Calculated properties

vertical PtTeS/HfS2 heterostructure of monolayers; HSE06 with r²SCAN's spin-orbit shift; calculated energy gap of the bottom layer 2.01 eV; calculated energy gap of the top layer 1.23 eV
vertical MoS2/InSe heterostructure of monolayers; HSE06 with r²SCAN's spin-orbit shift; calculated energy gap of the bottom layer 2.39 eV; calculated energy gap of the top layer 2.07 eV
MoSi2N4 on Sb2Te2Se; HSE06 with r²SCAN's spin-orbit shift; calculated energy gap of the bottom layer 0.762 eV; calculated energy gap of the top layer 2.40 eV
vertical PbO/PtS2 heterostructure of monolayers; HSE06 with r²SCAN's spin-orbit shift; calculated energy gap of the bottom layer 2.62 eV; calculated energy gap of the top layer 3.56 eV
vertical W0.5Mo0.5Te2/WSTe heterostructure of monolayers; HSE06 with r²SCAN's spin-orbit shift; calculated energy gap of the bottom layer 1.65 eV; calculated energy gap of the top layer 1.29 eV
MoSTe on WSe2; HSE06 with r²SCAN's spin-orbit shift; calculated energy gap of the bottom layer 1.72 eV; calculated energy gap of the top layer 1.49 eV
vertical CdCl2/PtSTe heterostructure of monolayers; HSE06 with r²SCAN's spin-orbit shift; calculated energy gap of the bottom layer 1.23 eV; calculated energy gap of the top layer 5.39 eV
vertical HfSeS/HfS2 heterostructure of monolayers; HSE06 with r²SCAN's spin-orbit shift; calculated energy gap of the bottom layer 2.01 eV; calculated energy gap of the top layer 1.41 eV
MoSe2 on In2Se3-up; HSE06 with r²SCAN's spin-orbit shift; calculated energy gap of the bottom layer 1.50 eV; calculated energy gap of the top layer 1.79 eV
vertical MoS2/HfNBr heterostructure of monolayers; HSE06 with r²SCAN's spin-orbit shift; calculated energy gap of the bottom layer 2.97 eV; calculated energy gap of the top layer 2.07 eV
vertical W0.75Mo0.25Te2/HfNBr heterostructure of monolayers; HSE06 with r²SCAN's spin-orbit shift; calculated energy gap of the bottom layer 2.97 eV; calculated energy gap of the top layer 1.22 eV
vertical MgBr2/PtSSe heterostructure of monolayers; HSE06 with r²SCAN's spin-orbit shift; calculated energy gap of the bottom layer 2.11 eV; calculated energy gap of the top layer 5.90 eV
PdSe2 on WTe2; HSE06 with r²SCAN's spin-orbit shift; calculated energy gap of the bottom layer 1.14 eV; calculated energy gap of the top layer 2.25 eV
vertical W0.5Mo0.5Te2/MoS2 heterostructure of monolayers; HSE06 with r²SCAN's spin-orbit shift; calculated energy gap of the bottom layer 2.07 eV; calculated energy gap of the top layer 1.29 eV
PtSeTe on PdSe2; HSE06 with r²SCAN's spin-orbit shift; calculated energy gap of the bottom layer 2.25 eV; calculated energy gap of the top layer 1.13 eV
vertical MgPSe3/In2Se3-down heterostructure of monolayers; HSE06 with r²SCAN's spin-orbit shift; calculated energy gap of the bottom layer 1.50 eV; calculated energy gap of the top layer 3.04 eV
vertical Sb2Te2Se/PbI2 heterostructure of monolayers; HSE06 with r²SCAN's spin-orbit shift; calculated energy gap of the bottom layer 2.54 eV; calculated energy gap of the top layer 0.762 eV
MgAl2S4 on HfS3; HSE06 with r²SCAN's spin-orbit shift; calculated energy gap of the bottom layer 1.94 eV; calculated energy gap of the top layer 3.02 eV
vertical arsenene/GaSe heterostructure of monolayers; HSE06 with r²SCAN's spin-orbit shift; calculated energy gap of the bottom layer 2.98 eV; calculated energy gap of the top layer 2.12 eV
vertical WTeSe/PtSe2 heterostructure of monolayers; HSE06 with r²SCAN's spin-orbit shift; calculated energy gap of the bottom layer 1.74 eV; calculated energy gap of the top layer 1.49 eV
GaTe on MoTe2; HSE06 with r²SCAN's spin-orbit shift; calculated energy gap of the bottom layer 1.37 eV; calculated energy gap of the top layer 2.11 eV
vertical GaGeTe/WTe2 heterostructure of monolayers; HSE06 with r²SCAN's spin-orbit shift; calculated energy gap of the bottom layer 1.14 eV; calculated energy gap of the top layer 1.58 eV
BiOCl on MoO3; HSE06 with r²SCAN's spin-orbit shift; calculated energy gap of the bottom layer 3.04 eV; calculated energy gap of the top layer 3.51 eV
vertical PtTeSe/W0.5Mo0.5S2 heterostructure of monolayers; HSE06 with r²SCAN's spin-orbit shift; calculated energy gap of the bottom layer 2.05 eV; calculated energy gap of the top layer 1.13 eV